| Compound | Symmetry | Case | Functional | Remark | Result |
|---|---|---|---|---|---|
| VTa3Ti4C8 | C2/m | -2.4% uniaxial strain along [001] | DFT-r2SCAN | - | energy relative to the unstrained cell 9.877 meV/atom; uniaxial stress, positive in tension -12.69 GPa |
| Ga2In4PAs5 | C2 | +0.75% biaxial strain in the (001) plane | DFT-PBEsol | - | energy relative to the unstrained cell 0.686 meV/atom; mean in-plane stress, positive in tension 0.610 GPa |
| W4Se5Te3 | Cm | +3.6% shear strain between [100] and [010] | PET-MAD-S 1.6+D3(BJ) (machine-learned potential) | - | energy relative to the unstrained cell 0.981 meV/atom; shear stress 0.381 GPa |
| Co2SiO4 (cobalt orthosilicate) | Fd-3m | -2% uniaxial strain along [001] | rigid-ion Morse (force field) | - | energy relative to the unstrained cell 2.578 meV/atom; uniaxial stress, positive in tension -4.324 GPa |
| Ba3BPO3 | P6_3/mmc | +2% biaxial strain in the (0001) plane | DFT-PBE | - | energy relative to the unstrained cell 6.579 meV/atom; mean in-plane stress, positive in tension 2.195 GPa |
| BaTiO3 (barium titanate) | Amm2 | +2% biaxial strain in the (010) plane | PET-OMAD-S+D3(BJ) (machine-learned potential) | - | energy relative to the unstrained cell 10.02 meV/atom; mean in-plane stress, positive in tension 6.150 GPa |
| ZrHf3O8 | Amm2 | -0.8% uniaxial strain along [100] | PET-OMat-S (machine-learned potential) | - | energy relative to the unstrained cell 0.554 meV/atom; uniaxial stress, positive in tension -1.896 GPa |
| AlGa2In3N6 | P3m1 | +3% uniaxial strain along [11-20] | PET-OMat-S (machine-learned potential) | - | energy relative to the unstrained cell 7.071 meV/atom; uniaxial stress, positive in tension 5.412 GPa |
| GaAlAs2 | P-4m2 | +1.6% biaxial strain in the (001) plane | DFT-PBE | - | energy relative to the unstrained cell 3.573 meV/atom; mean in-plane stress, positive in tension 1.616 GPa |
| PbBaZr2O6 | P4/mmm | -1% uniaxial strain along [100] | DFT-r2SCAN | - | energy relative to the unstrained cell 1.412 meV/atom; uniaxial stress, positive in tension -2.915 GPa |
| MoTi5N6 | C2/m | -3.6% uniaxial strain along [001] | GFN1-xTB (tight binding) | - | energy relative to the unstrained cell 6.668 meV/atom; uniaxial stress, positive in tension -7.016 GPa |
| Si4CGe3 | Amm2 | -3% uniaxial strain along [100] | PET-OMAD-S (machine-learned potential) | - | energy relative to the unstrained cell 6.756 meV/atom; uniaxial stress, positive in tension -4.024 GPa |
| NiPt2Co | Cmmm | -0.75% biaxial strain in the (100) plane | EAM (force field) | not the ground state | energy relative to the unstrained cell 1.261 meV/atom; mean in-plane stress, positive in tension -2.106 GPa |
| Sc2Ge2Se2S3 | P3m1 | -1% biaxial strain in the (0001) plane | rVV10 | - | energy relative to the unstrained cell 1.776 meV/atom; mean in-plane stress, positive in tension -1.223 GPa |
| Bi2Sb2S3Te3 | Cm | -0.75% uniaxial strain along [010] | PBE+D3(BJ) | - | energy relative to the unstrained cell 0.318 meV/atom; uniaxial stress, positive in tension -0.463 GPa |
| MoW2O9 | P-3m1 | -1.5% uniaxial strain along [0001] | DFT-PBEsol | - | energy relative to the unstrained cell 1.831 meV/atom; uniaxial stress, positive in tension -2.738 GPa |